Computed values

InCuFe₂Te₄ (space group I4̄2m) | MACE-MPA-0 (machine-learned potential) | atomic volume: 29.7 Å³/atom
MnIr3 (space group Cmcm) | vdW-DF2 | density of states N(E) averaged over approximately EF ± 0.4 eV: 1.006 states/eV per atom | maximum local spin moment: 1.764 μB
Mg₂SnO₄ (space group C2/m), +1.5% strain along the [100] axis, no transverse cell relaxation | GGA-PBEsol | electron effective mass m*: 0.29 m_e
GaAl₅As₆ (space group Pmm2), under 2 GPa pressure | GW (G0W0 from PBE) | calculated minimum direct energy gap: 1.900 eV
Ti₂In₃ (space group P4/m) | HSE06 hybrid DFT | C33: 147.5 GPa | C44: 69.58 GPa | ν (Hill average): 0.265 | longitudinal sound velocity vl (polycrystalline): 4.784 km s⁻¹ | transverse elastic wave velocity in the polycrystal: 2.704 km s⁻¹ | Debye temperature ΘD from the average sound velocity: 331.7 K
Sc₂OS₂ (space group P4/nmm), (001)-plane biaxial strain: +3.6%, cell clamped out of plane | HSE06 hybrid DFT | calculated electronic band gap: 0.93 eV
Ta4CrW3N4 (space group I4mm), +3% biaxial strain in the (001) plane | r2SCAN meta-GGA | atomic volume: 12.6 Å³/atom
ordered Mg₂Zn₀.₅Hg₀.₅As₂ (space group P3m1), -1.5% [0001] uniaxial strain | TPSS | atomic volume: 21.0 Å³/atom
MgNi₂ (space group Fd3̄m) | r2SCAN meta-GGA | length of lattice vector a: 6.737 Å | D_calc: 6.156 g/cm3 | mean nearest-neighbour distance: 2.519 Å
normal spinel MgAl₂O₄, +0.75% [111] uniaxial strain | r2SCAN meta-GGA | median optical transition energy: 13.85 eV | E_strain: 0.550 meV/atom | σ (uniaxial, tension positive): 2.796 GPa
C₅H₇Br₂N₅ (space group Pnma), same cell size and shape as C₅H₇Cl₂N₅ | TASK | electron effective mass m*: 2.59 m_e
sphalerite-type CdSe | evGW0@r2SCAN | calculated electronic band gap: 1.64 eV [experimental value: band gap = 1.7 eV (sphalerite, 300 K, direct)]
ScGe3S6H3 (space group R3m) | TPSS | calculated minimum direct energy gap: 1.400 eV
Sn₄HgSeTe₄ (space group I4mm), strained +4.5% in shear between [110] and [001] | SevenNet-l3i5 (machine-learned potential) | E_strain: 0.051 meV/atom | shear stress σs: 0.326 GPa
CrTi₂NbN₄ (space group Cm), ferromagnetic alignment | r2SCAN meta-GGA | atomic volume: 9.7 Å³/atom
CoB₂O₄ (space group C2/c), ferromagnetic alignment | PBEsol+U | magnetic moment per atom: 0.43 μ_B/atom